| formula | symmetry | system | theory | remark | result |
|---|---|---|---|---|---|
| Ta_4 cluster on monolayer MoTe2 | - | unreacted with the surface | rev-vdW-DF2 | the same calculation in r2SCAN+rVV10 missed its lab check; the flat form isn't level | E(heaped or upright) − E(flat-lying) -0.69 eV |
| zirconium nitride ZrN | Fm-3m | vacancy-assisted K migration, Zr-site substitutional–vacancy pair, vacancy also on the Zr site | DFT-r2SCAN | not checked against measurements | impurity–vacancy binding energy (positive if attractive) 0.01 eV |
| gaseous GeH3(SiMe3) | - | name: (trimethylsilyl)germane | binary-encounter-Bethe (BEB) theory on G0W0 levels//ωB97X-D3(BJ) | not checked against measurements | peak position of the electron-impact ionization cross section 64 eV |
| monoclinic HfO2 | - | Ba_Hf–H_i, charge 0, spin 1/2, about C1 symmetry, nucleus: Ba with 8 O at 2.39 to 3.22 Å and 1 H at 2.95 Å, part of the defect, 4.43 Å from the atom with the most spin | PBEsol on HSE06 geometries | this charge is never the stable one | C_Q(¹³⁷Ba) -124 MHz; spin density integrated over the atom's Voronoi cell 0.027 electrons |
| 4H-SiC | P63mc | B_Si–Mg_Si, 4H polytype, charge -1, spin 1, on the quasi-cubic site of Si and the quasi-cubic site of Si, about C1 symmetry, nucleus: C with 1 B at 1.78 Å and 3 Si at 1.88 to 1.90 Å, 2.63 Å from the atom with the most spin | PBEsol on HSE06 geometries | the ground state is unsure | isotropic ¹³C hyperfine coupling constant 24.9 MHz; dipolar part of the ¹³C hyperfine interaction, (A∥ − A_iso)/2 4.80 MHz; spin density integrated over the atom's Voronoi cell 0.106 electrons |
| zinc-blende GaSb | F-43m | B–vacancy pair moving on the Ga sublattice, path: the lowest for long-range travel, charge -3 | DFT-HSE06 | not checked against measurements | migration energy 2.75 eV; activation volume for migration (positive when the barrier increases with pressure) 0.0 Å3; rate of change of the diffusion barrier with equibiaxial tensile strain in the (001) plane, lowest value over orientations -47 meV/%; dE_m/dε for in-plane biaxial strain, (001) plane (ε > 0 in tension, max. over orientations) 51 meV/%; lower limit over orientations of the slope of hopping barrier versus tensile strain, uniaxial loading along [110] -33 meV/%; maximum strain derivative of the migration barrier over orientations, uniaxial stress along [110] (tensile strain positive) 77 meV/% |
| amorphous gallium zinc oxide with an atomic Ga:Zn ratio of 2:1 | - | O atom (bonded to 3 Ga; 3.95 Å from the defect) at an O vacancy holding two H (charge +2; as one H on metal and a hydroxyl; the missing O was bonded to 2 Ga and 1 Zn; nearest metals Zn at 1.7 Å, Ga at 1.8 Å, Ga at 3.1 Å, Ga at 3.3 Å and Ga at 3.3 Å) | DFT-r2SCAN | not checked against measurements; a learned potential made the glass; includes a lasting rearrangement of the glass; without the cell's charged background, about 0.2 eV higher per unit of positive charge; with the core hole its sign may differ | initial-state ΔBE(O 1s) vs. the O mean in the defect-free film 0.75 eV; initial-state ΔBE(O 1s) vs. the same atom without the defect 0.13 eV |
| reaction CH4* → CH3* + H* on Ru/Si-terminated CsCl-type RuSi(110) precovered with 8.2 CH3 per nm² | - | supercell area of 0.97 nm² | harmonic transition-state theory on rev-vdW-DF2 | this method missed its lab check on clean surfaces' barriers; the surface itself rearranges; the barrier may be too high, as the path starts above the reactants' lowest state; the layer rearranges into a higher form than its reference, and a lower one may exist | 200 °C forward rate constant, log10(k/s⁻¹) -10.4; 300 °C forward rate constant, log10(k/s⁻¹) -6.9; 400 °C forward rate constant, log10(k/s⁻¹) -4.4 |
| Ta(CH3O)4N* → Ta(CH3O)3N* + CH3O* on the N-terminated ε-TaN(10-11) surface | - | - | RPBE//rev-vdW-DF2 | this method puts whole depositions too far uphill | ΔE of reaction with adsorbates at infinite separation -1.08 eV |
| Si(111), with one OH on each top Si atom, after replacing 2.6 OH per nm² by Cl | - | 1.15 nm² cell | rev-vdW-DF2//r²SCAN+rVV10 | r2SCAN+rVV10 missed its lab check on level shifts | change in the vacuum level from the unmodified surface, with potentials aligned deep in the slab 0.64 eV |
| beta-Si3N4 | P63/m | Hf on Si's site next to O on N's site, in its lowest form at each charge | DD-r²SCAN | not checked against measurements | Ω_rel for q = +1 with E_F at the valence-band maximum 10.2 Å3; ΔV_rel (q = +1, E_F = E_C) 12.4 Å3; sensitivity of the defect formation energy to biaxial tensile strain in the (001) plane, charge state +1, electron chemical potential at the VBM -244 meV/%; strain derivative of the defect formation energy for uniaxial stress along [100] (tensile strain positive), charge state +1, E_F at the VBM, minimum over defect orientations -156 meV/%; max. dE_f/dε over orientations (uniaxial stress ∥ [100], tensile ε > 0, q = +1, E_F = E_VBM) -3 meV/% |
| amorphous indium gallium oxide with an atomic In:Ga ratio of 1:2 | - | Ga atom (neighbours O at 1.80, 1.92 and 1.93 Å; H at 1.53 Å; nearest metal Ga at 2.89 Å; 1.53 Å from the defect) at an O vacancy holding two H (charge +2; as one H on metal and a hydroxyl; the missing O was bonded to 2 In and 1 Ga; nearest metals Ga at 1.9 Å, In at 2.3 Å, In at 2.4 Å, In at 3.4 Å and Ga at 3.5 Å) | DFT-r2SCAN | such values missed their lab check; a learned potential made the glass; includes a lasting rearrangement of the glass | C_Q(⁷¹Ga) 34.8 MHz; asymmetry parameter of the nuclear quadrupole interaction 0.88 |
| rearranged form of bare β-Ga2O3(010), then modified (O replaced by 2 Cl: 2.9 per nm²) | - | recoil ejection of Cl from the surface, outward normal impulse on an outermost chlorine atom bound to 1 surface gallium atom, recoil energy 5.041 eV, one trajectory in a 1.37 nm² simulation cell at 0 K | r²SCAN molecular dynamics | - | E_kin,⊥ of the Cl atom at 10.12 fs 4.19 eV; E_kin,⊥ of the Cl atom at 22.29 fs 2.80 eV; E_kin,⊥ of the Cl atom at 37.25 fs 1.62 eV; E_kin,⊥ of the Cl atom at 55.08 fs 0.90 eV; E_kin,⊥ of the Cl atom at 82.08 fs 0.47 eV; E_kin,⊥ of the Cl atom at 118.08 fs 0.30 eV |
| amorphous GeSe2 | - | one CH4 molecule, at one cell's lowest site, centred 3.61 Å from the nearest atom of the undisturbed glass, closest contact H to Se 3.09 Å | PBE0-D3(BJ) on r²SCAN+rVV10 geometries | not checked against measurements; a learned potential made the glass | solution energy E_sol (gas-phase reference, negative = bound) -0.34 eV |
| Pt(111) slab with a p(2×2) array of O adatoms in threefold fcc positions (¼ monolayer) | - | C atom (in C9H9O3Ru; bonded to O and Ru, and to Pt of the surface; C-O 1.17 Å, C-Ru 2.18 Å, C-surface Pt 2.02 Å) of the adsorbed product of the step Ru(dmbd)(CO)3 → C9H9O3Ru* + H* (Ru(dmbd)(CO)3 dissociates at a C-H bond of one of the diene's methyls; dmbd = 2,3-dimethylbutadiene), surface coverage 0.94 nm⁻² | PBEsol ΔSCF on r²SCAN+rVV10 geometries | not checked against measurements; the program warned about the relaxation's electronic state; the product may have lower forms | chemical shift ΔE_b of the C 1s photoelectron line, aligned to vacuum by adding the pre-adsorption work function and referred to C attached to O and Ru in gas-phase Ru(dmbd)(CO)3 -1.51 eV |
| the reaction CH2CCCCH* → CH2CCC* + CH* on Co/Si-terminated CoSi2(110) | - | - | RPBE//rev-vdW-DF2 | the surface itself rearranges | intrinsic activation energy of the surface step, from the adsorbed reactant 1.16 eV |